We ran HSE06 ΔSCF on an added Al atom (bonded to 5 O at 1.81 to 2.06 Å; 1.3 Å into the monoclinic HfO2 from the interface) at an O vacancy with 2 Al in place of 2 Hf beside it (charge 0; 1.3 Å into the monoclinic HfO2 from the interface) in a stack of monoclinic HfO2(001) on amorphous SiO2 (remark: atoms' shifts narrowly missed their lab check; one small model of the interface) and found that its core-level Al 2p binding energy (from the valence band maximum of monoclinic HfO2, calibrated to one measured line) is 72.31 eV.
We ran LAK ΔSCF on r2SCAN geometries on an Al atom (bonded to 5 O at 1.81 to 1.94 Å; bonded to the added O; 2.6 Å into the amorphous Al2O3 from the electrode's outer plane) at interstitial O (1.1 Å outside the electrode's outer plane) in a stack of a-Al$_{2}$O$_{3}$ between two Mo(110) contacts (6.2 extra O/nm²) (remark: atoms' shifts narrowly missed their lab check; one small model of the interface; the stack has a lower, rebuilt form; the oxide's binding energies are probably too high) and found that its Al 2p core-electron binding energy (CEBE) from the Fermi level, with one-line calibration to experiment is 75.16 eV.